## monoclinic IrInS₄ in P2/m
PBEsol results
formation energy: -0.44 eV/atom